When the (11-20) surface of HgBiAs (space group P3m1) (10.2 Å film) is calculated with r²SCAN+SOC, the computed band gap is 0.46 eV.
When the (010) surface of TiTaO4 (space group P2/c) (11.3 Å film) is calculated with r²SCAN+D3(BJ)-ATM (remark: doubtful: the gap is so narrow that the bands may be crossed or inverted), the computed band gap is 0.09 eV.
When Pt₄Rh₄Mo(100) surface (space group I4/mmm) (12.2 Å thick) is calculated with GGA-PBEsol, the computed band gap is 0.00 eV.
We ran GGA-PBEsol on NbFr₂Br₆(110) surface (space group Fm3̄m) (11.4 Å thick) and found that its computed band gap is 0.00 eV.
We ran HISS on the (100) surface of Co2Ni8Zn (space group C2/m) (18.2 Å film) and found that its computed band gap is 0.00 eV.
When Nb₂HfC₃ (space group P3̄m1) is calculated with HSE, the computed band gap is 0.00 eV.
We ran r²SCAN on NiMgO₃(001) surface (space group Pnma) (4.9 Å thick) and found that its computed band gap is 0.55 eV.
When the (111) surface of Y3Al (space group Pm-3m) (10.9 Å film) is calculated with HSE, the computed band gap is 0.00 eV.